DFT results

Compound; Functional; Work of interfacial separation [J/m^2]; Shortest film–substrate distance [angstrom]; Dipole-induced potential shift at the interface [eV]
P4/mbm KAlF4(001) on P4/mmm TlAlF4(001); r2SCAN+rVV10; 0.658; 2.64; -0.778